Calculated properties

r2SCAN gives B₄Ba₅F₂O₁₀ (C2/c, monoclinic) a rms displacement at 298 K (Ba, a) of 0.104 Å, a rms displacement at 298 K (Ba, b) of 0.093 Å, a rms displacement at 298 K (Ba, c) of 0.105 Å, a rms displacement at 298 K (B, a) of 0.092 Å, a rms displacement at 298 K (B, b) of 0.092 Å and a rms displacement at 298 K (B, c) of 0.098 Å.
r2SCAN predicts that Ge₂MgO₇Sr₂ melilite has a rms displacement at 298 K (Sr, c) of 0.092 Å, a rms displacement at 298 K (Sr, perpendicular to c) of 0.101 Å, a rms displacement at 298 K (Mg, c) of 0.093 Å, a rms displacement at 298 K (Mg, perpendicular to c) of 0.081 Å, a rms displacement at 298 K (Ge, c) of 0.073 Å and a rms displacement at 298 K (Ge, perpendicular to c) of 0.078 Å.
r2SCAN gives Li₈N₂Se (I4₁md, tetragonal) a rms displacement at 298 K (Li, c) of 0.128 Å, a rms displacement at 298 K (Li, perpendicular to c) of 0.132 Å, a rms displacement at 298 K (N, c) of 0.090 Å, a rms displacement at 298 K (N, perpendicular to c) of 0.084 Å, a rms displacement at 298 K (Se, c) of 0.102 Å and a rms displacement at 298 K (Se, perpendicular to c) of 0.115 Å.
r2SCAN gives GaLa₃O₆ (Cmc2₁, orthorhombic) a rms displacement at 298 K (La, a) of 0.074 Å, a rms displacement at 298 K (La, b) of 0.074 Å, a rms displacement at 298 K (La, c) of 0.072 Å, a rms displacement at 298 K (Ga, a) of 0.080 Å, a rms displacement at 298 K (Ga, b) of 0.073 Å and a rms displacement at 298 K (Ga, c) of 0.064 Å.
r2SCAN+rVV10 gives Hf2ZrS6 (C2/m) a rms displacement at 298 K (S, a) of 0.103 Å, a rms displacement at 298 K (S, b) of 0.085 Å and a rms displacement at 298 K (S, c) of 0.104 Å.
r2SCAN predicts that Ga₅La₃O₁₄Si (P3, trigonal) has a rms displacement at 298 K (La, c) of 0.081 Å, a rms displacement at 298 K (La, perpendicular to c) of 0.084 Å, a rms displacement at 298 K (Ga, c) of 0.076 Å, a rms displacement at 298 K (Ga, perpendicular to c) of 0.089 Å, a rms displacement at 298 K (Si, c) of 0.068 Å and a rms displacement at 298 K (Si, perpendicular to c) of 0.084 Å.
r2SCAN+rVV10 gives Cl₆RbTa (C2/c, monoclinic) a rms displacement at 298 K (Rb, a) of 0.184 Å, a rms displacement at 298 K (Rb, b) of 0.198 Å, a rms displacement at 298 K (Rb, c) of 0.182 Å, a rms displacement at 298 K (Ta, a) of 0.124 Å, a rms displacement at 298 K (Ta, b) of 0.132 Å and a rms displacement at 298 K (Ta, c) of 0.121 Å.
r2SCAN+U gives MgNiO₆Si₂ (C2/c, monoclinic) a rms displacement at 298 K (Si, a) of 0.057 Å, a rms displacement at 298 K (Si, b) of 0.060 Å, a rms displacement at 298 K (Si, c) of 0.057 Å, a rms displacement at 298 K (O, a) of 0.071 Å, a rms displacement at 298 K (O, b) of 0.073 Å and a rms displacement at 298 K (O, c) of 0.069 Å.
r2SCAN+U predicts that O₅SiVZn (P1̄, triclinic) has a rms displacement at 298 K (Si, a) of 0.055 Å, a rms displacement at 298 K (Si, b) of 0.062 Å, a rms displacement at 298 K (Si, c) of 0.068 Å, a rms displacement at 298 K (O, a) of 0.074 Å, a rms displacement at 298 K (O, b) of 0.081 Å and a rms displacement at 298 K (O, c) of 0.084 Å.
r2SCAN+U predicts that AlCrNiO₄ (P4₁22, tetragonal) has a rms displacement at 298 K (Ni, c) of 0.060 Å, a rms displacement at 298 K (Ni, perpendicular to c) of 0.060 Å, a rms displacement at 298 K (Al, c) of 0.057 Å, a rms displacement at 298 K (Al, perpendicular to c) of 0.057 Å, a rms displacement at 298 K (Cr, c) of 0.053 Å and a rms displacement at 298 K (Cr, perpendicular to c) of 0.053 Å.
r2SCAN gives F₆Rb₂Tc (P3̄m1, trigonal) a rms displacement at 298 K (Rb, c) of 0.141 Å, a rms displacement at 298 K (Rb, perpendicular to c) of 0.130 Å, a rms displacement at 298 K (Tc, c) of 0.113 Å, a rms displacement at 298 K (Tc, perpendicular to c) of 0.101 Å, a rms displacement at 298 K (F, c) of 0.152 Å and a rms displacement at 298 K (F, perpendicular to c) of 0.144 Å.
r2SCAN gives In₂Mg₅ (Ibam, orthorhombic) a rms displacement at 298 K (Mg, a) of 0.139 Å, a rms displacement at 298 K (Mg, b) of 0.130 Å, a rms displacement at 298 K (Mg, c) of 0.129 Å, a rms displacement at 298 K (In, a) of 0.108 Å, a rms displacement at 298 K (In, b) of 0.121 Å and a rms displacement at 298 K (In, c) of 0.116 Å.